First-principles data

According to PBEsol, BeZnSn₂As₄ (I4̄2m, #121) has a cell volume per atom of 23.5 Å³/atom.

At the rVV10 level, C₄H₁₂I₂CuN₂₀ (P4nc, #104) shows a cell volume per atom of 12.3 Å³/atom.

According to PET-OMat-S (machine-learned potential), RhAu₈ (I4/mmm, #139) has a cell volume per atom of 17.5 Å³/atom.

At the HSE06 level, Li₂MgTiS₄ (I4̄, #82) shows a cell volume per atom of 21.4 Å³/atom.

According to SevenNet-l3i5 (machine-learned potential), FeCo₈ (I4/mmm, #139) has a cell volume per atom of 11.0 Å³/atom.

According to PBEsol, Ag₂HgSnS₂Se₂ (Fmm2, #42) has a cell volume per atom of 25.6 Å³/atom.

According to PBEsol, EuPt (Cmcm, #63) has a cell volume per atom of 23.0 Å³/atom.

At the PET-MAD-S 1.6+D3(BJ) (machine-learned potential) level, Sn2S3Se (P-1) (-1.2% biaxial strain in the (001) plane) shows a cell volume per atom of 23.5 Å³/atom.